First-principles data

According to DFT-PBEsol, the (111) surface of L12 Ni3Fe (Pm-3m) (4.0 Å film) has an electron spin polarization in an energy window around EF of -67.80 % and a maximum site-projected spin moment of 2.852 Bohr magnetons.

At the DFT-PBEsol level, the (110) face of tetragonal Al₂CoCu (P4/mmm, No. 123) (8.1 Å film) (remark: doubtful) shows an electron spin polarization in an energy window around EF of -14.30 % and a maximum site-projected spin moment of 0.426 Bohr magnetons.

At the DFT-PBE level, the (110) face of orthorhombic Fe₂PdPt (Pmmm, No. 47) (6.5 Å film) (remark: doubtful) shows an electron spin polarization in an energy window around EF of -65.02 %.

According to DFT-PBEsol, orthorhombic BCoNi (Ima2, No. 46) (remark: doubtful) has an electron spin polarization in an energy window around EF of -26.19 %.

At the DFT (LDA) level, cubic manganese disulfide (MnS₂) (Fd-3m, No. 227) (remark: doubtful: the average over energy may be far from the value at the Fermi level itself, and can even change the other way) shows an electron spin polarization in an energy window around EF of -9.46 %.

At the PW91 level, the point defect Ni_Co in Heusler Co₂SnTi (Fm-3m, No. 225) (25% Ni) (remark: doubtful: the average over energy may be far from the value at the Fermi level itself, and can even change the other way) shows an electron spin polarization in an energy window around EF of -11.91 %.

According to DFT-PBE, rhombohedral O₆TiY₃ (R3, No. 146) (remark: doubtful: the average over energy may be far from the value at the Fermi level itself, and can even change the other way) has an electron spin polarization in an energy window around EF of 89.69 %.

At the DFT-PBEsol level, inverse Heusler Mn2RuSi (F-43m) (remark: doubtful: the average over energy may be far from the value at the Fermi level itself, and can even change the other way) shows an electron spin polarization in an energy window around EF of 69.73 %.

At the DFT-PBEsol level, the (110) face of tetragonal CoFe₂Pd (P4/mmm, No. 123) (5.7 Å film) (remark: doubtful) shows an electron spin polarization in an energy window around EF of -60.33 %.

According to DFT-PBEsol, the (11-20) face of trigonal CrPtTe₂ (P-3m1, No. 164) (8.4 Å film) (remark: doubtful) has an electron spin polarization in an energy window around EF of 11.73 %.

At the DFT-r2SCAN level, Mo substituting for Fe (site 2 of 2) in C14 Laves phase TiFe2 (P63/mmc) (12.5% Mo) (remark: doubtful) shows an electron spin polarization in an energy window around EF of -1.32 %, a total magnetic moment per cell of 12.02 Bohr magnetons and a maximum site-projected spin moment of 2.514 Bohr magnetons.

According to DFT-PBE, the point defect Co_Os in B2 OsZr (12.5% Co) has an electron spin polarization in an energy window around EF of 22.27 %, a total magnetic moment per cell of 1.029 Bohr magnetons and a maximum site-projected spin moment of 1.157 Bohr magnetons.

At the DFT-PBE level, a thin (0001)-oriented layer of magnesia (MgO) (about 11 Å thick, with Ni for the outermost Mg) (remark: doubtful) shows an electron spin polarization in an energy window around EF of -73.30 %.

According to DFT-PBE, the point defect Ti_Re in hexagonal Fe₃Re (P6₃/mmc, No. 194) (1 in 6) has an electron spin polarization in an energy window around EF of -14.51 % and a maximum site-projected spin moment of 0.338 Bohr magnetons.

According to rev-vdW-DF2, monoclinic CoFe₂Ni₂ (Cm, No. 8) has an electron spin polarization in an energy window around EF of -52.61 % and a maximum site-projected spin moment of 2.600 Bohr magnetons.

At the DFT (LDA) level, the (111) surface of CrAu3 (Pm-3m) (9.3 Å film) shows an electron spin polarization in an energy window around EF of 43.26 % and a maximum site-projected spin moment of 3.705 Bohr magnetons.

According to DFT-r2SCAN, the (001) face of fcc nickel (10.6 Å film) has an electron spin polarization in an energy window around EF of -77.21 % and a maximum site-projected spin moment of 0.880 Bohr magnetons.

At the DFT-PBEsol level, the point defect Pb_Ge (site 1 of 2) in Mg6Cu16Si7-type Ge₇Mn₆Ni₁₆ (1 in 7) (remark: doubtful: the average over energy may be far from the value at the Fermi level itself, and can even change the other way) shows an electron spin polarization in an energy window around EF of -12.79 %.

At the DFT-PBE level, the (100) surface of LiLaVO4 (P4/nmm) (7.6 Å film) (remark: doubtful: differences from other cells or methods may come from unequal k-meshes, smearings or other settings) shows an electron spin polarization in an energy window around EF of 97.42 %.

According to DFT-PBEsol, a nanosheet of monoclinic Se₄SnV (C2/m, No. 12) (1 layer) (remark: doubtful) has an electron spin polarization in an energy window around EF of 59.02 %.

At the DFT-r2SCAN level, tetragonal potassium iron trifluoride (KFeF₃) (I4/mcm, No. 140) shows an electron spin polarization in an energy window around EF of -100 %.

According to DFT-PBEsol, the (0001) face of rhombohedral Fe₆Ge₄Li (R-3m, No. 166) (6.4 Å film) (remark: doubtful) has an electron spin polarization in an energy window around EF of -23.32 %.

According to DFT-PBEsol, cubic FeRu₂V (Fm-3m, No. 225) (remark: doubtful: the average over energy may be far from the value at the Fermi level itself, and can even change the other way) has an electron spin polarization in an energy window around EF of -17.43 %.

According to DFT-PBE, the neutral point defect Va_Co in tetragonal Co₂P₂Sr (I4/mmm, No. 139) (25-atom cell) has an electron spin polarization in an energy window around EF of 6.42 %, a total magnetic moment per cell of 1.381 Bohr magnetons and a maximum site-projected spin moment of 0.266 Bohr magnetons.

At the DFT-PBE level, the point defect Fe_V in rhombohedral B₆Ta₂V (R-3m, No. 166) (1 in 4) (remark: doubtful) shows an electron spin polarization in an energy window around EF of -14.49 % and a total magnetic moment per cell of 1.714 Bohr magnetons.

According to DFT-PBE, a (001) film of Cr (about 10 Å thick, with Ni for the outermost Cr) (remark: doubtful) has an electron spin polarization in an energy window around EF of 24.88 %.

At the DFT (LDA) level, a nanosheet of orthorhombic ScTe₁₀V (Amm2, No. 38) (2 layers) shows an electron spin polarization in an energy window around EF of 44.22 % and a maximum site-projected spin moment of 0.854 Bohr magnetons.

At the DFT-PBEsol level, tetragonal Cr₂CuSe₄ (I4₁/amd, No. 141) shows an electron spin polarization in an energy window around EF of 66.54 % and a maximum site-projected spin moment of 2.753 Bohr magnetons. In experiments on Cr2CuSe4 (spinel, Fd-3m), the ordered moment is 2.3179 μB (for Cr, 298 K, B site).

At the DFT-PBE level, a thin (110)-oriented layer of HgPd (about 11 Å thick, with Fe for the outermost Hg) shows an electron spin polarization in an energy window around EF of -73.76 % and a maximum site-projected spin moment of 3.392 Bohr magnetons.

At the DFT-r2SCAN level, the (110) face of orthorhombic CoCuPt₂ (Pmmm, No. 47) (6.5 Å film) (remark: doubtful) shows an electron spin polarization in an energy window around EF of -44.34 %.

According to DFT-PBEsol, the point defect Mn_Ti in orthorhombic C₄Hf₃Ti (Cmmm, No. 65) (1 in 4) has an electron spin polarization in an energy window around EF of 5.16 %.

At the DFT-PBEsol level, the (10-10) face of trigonal CrFeTe₂ (P-3m1, No. 164) (3.5 Å film) shows an electron spin polarization in an energy window around EF of -53.55 % and a maximum site-projected spin moment of 3.118 Bohr magnetons.